Simulation summary

In2Tl2Al3Bi7 (R3m) was studied in SevenNet-0 (machine-learned potential), where its Voigt–Reuss–Hill shear modulus equals 8.03 GPa, its Hill-averaged Young's modulus equals 22.17 GPa, its c$_{11}$ equals 43.03 GPa, its c$_{12}$ equals 26.16 GPa, its c$_{13}$ equals 24.14 GPa and its c$_{33}$ equals 43.53 GPa.
tetragonal Pt$_{2}$AuAl (P4/mmm) was studied in MACE-MPA-0 (machine-learned potential), where its Voigt–Reuss–Hill shear modulus equals 45.83 GPa, its Hill-averaged Young's modulus equals 126.5 GPa, its c$_{11}$ equals 258.4 GPa, its c$_{12}$ equals 117.7 GPa, its c$_{13}$ equals 154.8 GPa and its c$_{33}$ equals 219.7 GPa.
tetragonal Ni$_{5}$PdIn$_{2}$ (I4/mmm) was studied in HSE06 (remark: doubtful), where its Voigt–Reuss–Hill shear modulus equals 37.76 GPa, its Hill-averaged Young's modulus equals 103.9 GPa, its c$_{11}$ equals 238.7 GPa, its c$_{12}$ equals 71.45 GPa, its c$_{13}$ equals 120.4 GPa and its c$_{33}$ equals 163.2 GPa.
Within SevenNet-l3i5 (machine-learned potential), tetragonal FeNi$_{4}$In$_{5}$ (P4/mmm) is found to have a Voigt–Reuss–Hill shear modulus of 20.16 GPa, a Hill-averaged Young's modulus of 57.33 GPa, a c$_{11}$ of 128.9 GPa, a c$_{12}$ of 113.6 GPa, a c$_{13}$ of 119.7 GPa and a c$_{33}$ of 142.5 GPa.
Within PET-OMat-S (machine-learned potential), orthorhombic Pt$_{3}$Fe$_{2}$Co (Pmm2) is found to have a Voigt–Reuss–Hill shear modulus of 52.78 GPa, a Hill-averaged Young's modulus of 142.6 GPa, a Poisson's ratio (Hill) of 0.351, an aggregate compressional wave velocity V$_{P}$ of 3.899 km s⁻¹, a transverse wave speed c$_{T}$ in a polycrystalline solid of 1.867 km s⁻¹ and a Debye temperature Θ$_{D}$ from the average sound velocity of 260.5 K.
tetragonal CaMg$_{2}$BN$_{3}$ (I4/mmm) was studied in PET-OMAD-S (machine-learned potential), where its Voigt–Reuss–Hill shear modulus equals 42.66 GPa, its Hill-averaged Young's modulus equals 112.5 GPa, its c$_{11}$ equals 162.3 GPa, its c$_{12}$ equals 83.93 GPa, its c$_{13}$ equals 66.30 GPa and its c$_{33}$ equals 170.6 GPa.
tetragonal Mg$_{2}$AgAlSe$_{4}$ (I$\bar{4}$2m) was studied in MACE-MPA-0+D3(BJ) (machine-learned potential), where its Voigt–Reuss–Hill shear modulus equals 15.82 GPa, its Hill-averaged Young's modulus equals 43.19 GPa, its c$_{11}$ equals 67.92 GPa, its c$_{12}$ equals 48.06 GPa, its c$_{13}$ equals 46.75 GPa and its c$_{33}$ equals 63.29 GPa.
Within PET-MAD-S 1.6 (machine-learned potential), IrSb (F-43m) is found to have a Voigt–Reuss–Hill shear modulus of 9.38 GPa, a Hill-averaged Young's modulus of 27.38 GPa, an E − E(P63/mmc) of 428.3 meV atom⁻¹, a Poisson's ratio (Hill) of 0.459, an aggregate compressional wave velocity V$_{P}$ of 3.492 km s⁻¹ and a transverse wave speed c$_{T}$ in a polycrystalline solid of 0.961 km s⁻¹.
tetragonal Na$_{2}$MgH$_{4}$ (I4/mmm) was studied in r²SCAN, where its Voigt–Reuss–Hill shear modulus equals 25.73 GPa, its Hill-averaged Young's modulus equals 61.10 GPa, its c$_{12}$ equals 13.01 GPa, its c$_{13}$ equals 18.66 GPa and its c$_{33}$ equals 62.09 GPa.
Within LDA, cubic Ca$_{8}$Co (Fm$\bar{3}$m) is found to have a Voigt–Reuss–Hill shear modulus of 11.70 GPa, a Hill-averaged Young's modulus of 29.95 GPa, a c$_{11}$ of 30.22 GPa, a c$_{12}$ of 18.85 GPa, a c$_{44}$ of 18.90 GPa and a Poisson's ratio (Hill) of 0.280.
rock-salt scandium phosphide was studied in MACE-MPA-0 (machine-learned potential), where its Voigt–Reuss–Hill shear modulus equals 72.95 GPa, its Hill-averaged Young's modulus equals 175.9 GPa, its c$_{11}$ equals 233.6 GPa, its c$_{12}$ equals 32.44 GPa, its c$_{44}$ equals 58.70 GPa and its Poisson's ratio (Hill) equals 0.205.
Within SevenNet-0 (machine-learned potential), TaPd6Bi (P4/mmm) is found to have a Voigt–Reuss–Hill shear modulus of 31.38 GPa, a Hill-averaged Young's modulus of 87.29 GPa, a c$_{11}$ of 183.1 GPa, a c$_{12}$ of 132.2 GPa, a c$_{13}$ of 109.0 GPa and a c$_{33}$ of 149.0 GPa.
Within PET-OMat-S (machine-learned potential), rhombohedral Pb$_{3}$Cd$_{2}$Se$_{2}$Te$_{3}$ (R3m) is found to have a Voigt–Reuss–Hill shear modulus of 15.06 GPa, a Hill-averaged Young's modulus of 40.58 GPa, a c$_{11}$ of 63.36 GPa, a c$_{12}$ of 35.51 GPa, a c$_{13}$ of 34.59 GPa and a c$_{33}$ of 62.85 GPa.
Within MEAM (force field), trigonal Ni$_{2}$Mn (P$\bar{3}$m1) (remark: not the ground state; doubtful) is found to have a Voigt–Reuss–Hill shear modulus of 68.60 GPa, a Hill-averaged Young's modulus of 181.9 GPa, a Poisson's ratio (Hill) of 0.326, an aggregate compressional wave velocity V$_{P}$ of 5.671 km s⁻¹, a transverse wave speed c$_{T}$ in a polycrystalline solid of 2.883 km s⁻¹ and a Debye temperature Θ$_{D}$ from the average sound velocity of 425.4 K.
hexagonal SrIr$_{3}$Ga$_{2}$ (P6/mmm) was studied in PET-OMAD-S (machine-learned potential), where its Voigt–Reuss–Hill shear modulus equals 77.74 GPa, its Hill-averaged Young's modulus equals 201.3 GPa, its c$_{11}$ equals 248.1 GPa, its c$_{12}$ equals 92.92 GPa, its c$_{13}$ equals 128.3 GPa and its c$_{33}$ equals 294.3 GPa.
rhombohedral ordered PbS$_{0.25}$Se$_{0.75}$ (R$\bar{3}$m) was studied in r²SCAN, where its Voigt–Reuss–Hill shear modulus equals 30.08 GPa, its Hill-averaged Young's modulus equals 75.93 GPa, its c$_{11}$ equals 91.27 GPa, its c$_{12}$ equals 27.93 GPa and its c$_{13}$ equals 40.67 GPa.
Within SevenNet-0 (machine-learned potential), rhombohedral W$_{2}$GaC (R$\bar{3}$m) (on the lattice of Nb2GaC) is found to have a Voigt–Reuss–Hill shear modulus of 23.92 GPa, a Hill-averaged Young's modulus of 61.43 GPa, a c$_{11}$ of 186.8 GPa, a c$_{12}$ of 71.07 GPa, a c$_{13}$ of 25.82 GPa and a c$_{33}$ of 23.55 GPa.
hexagonal Ni$_{2}$PbGa$_{2}$ (P6$_{3}$/mmc) (on the lattice of Pt2PbGa2) was studied in MACE-MPA-0 (machine-learned potential), where its Voigt–Reuss–Hill shear modulus equals 22.47 GPa, its Hill-averaged Young's modulus equals 56.11 GPa, its c$_{11}$ equals 60.45 GPa, its c$_{12}$ equals 25.86 GPa, its c$_{13}$ equals 24.58 GPa and its c$_{33}$ equals 63.48 GPa.
orthorhombic Ti$_{5}$TaCo$_{6}$ (Cmmm) was studied in PET-OMat-S (machine-learned potential), where its Voigt–Reuss–Hill shear modulus equals 60.28 GPa, its Hill-averaged Young's modulus equals 160.7 GPa, its Poisson's ratio (Hill) equals 0.333, its aggregate compressional wave velocity V$_{P}$ equals 5.518 km s⁻¹, its transverse wave speed c$_{T}$ in a polycrystalline solid equals 2.759 km s⁻¹ and its Debye temperature Θ$_{D}$ from the average sound velocity equals 386.8 K.
Within MACE-MPA-0 (machine-learned potential), Rb2CdGeTe4 (I-42m) is found to have a Voigt–Reuss–Hill shear modulus of 3.47 GPa, a Hill-averaged Young's modulus of 9.55 GPa, a c$_{11}$ of 17.04 GPa, a c$_{12}$ of 9.94 GPa, a c$_{13}$ of 4.41 GPa and a c$_{33}$ of 48.80 GPa.
tetragonal W$_{2}$CoPt$_{4}$Cu (P4/mmm) was studied in SevenNet-0 (machine-learned potential), where its Voigt–Reuss–Hill shear modulus equals 67.89 GPa, its Hill-averaged Young's modulus equals 187.4 GPa, its c$_{11}$ equals 300.1 GPa, its c$_{12}$ equals 219.3 GPa, its c$_{13}$ equals 232.4 GPa and its c$_{33}$ equals 426.8 GPa.
Al4GaP3As2 (Cm) was studied in GFN1-xTB (tight binding), where its Voigt–Reuss–Hill shear modulus equals 34.72 GPa, its Hill-averaged Young's modulus equals 88.86 GPa, its Poisson's ratio (Hill) equals 0.280, its empirically predicted hardness H$_{V}$ equals 5.243 GPa, its aggregate compressional wave velocity V$_{P}$ equals 5.948 km s⁻¹ and its transverse wave speed c$_{T}$ in a polycrystalline solid equals 3.290 km s⁻¹.
tetragonal Hf$_{2}$Ti$_{2}$IrCu (P4/mmm) was studied in PET-MAD-S 1.6 (machine-learned potential), where its Voigt–Reuss–Hill shear modulus equals 63.42 GPa, its Hill-averaged Young's modulus equals 165.4 GPa, its c$_{11}$ equals 208.3 GPa, its c$_{12}$ equals 110.6 GPa, its c$_{13}$ equals 113.0 GPa and its c$_{33}$ equals 179.0 GPa.
tetragonal Pd$_{3}$Al (I4/mmm) was studied in PET-OMAD-S (machine-learned potential), where its Voigt–Reuss–Hill shear modulus equals 45.15 GPa, its Hill-averaged Young's modulus equals 124.8 GPa, its c$_{11}$ equals 199.2 GPa, its c$_{12}$ equals 159.3 GPa, its c$_{13}$ equals 165.8 GPa and its c$_{33}$ equals 214.4 GPa.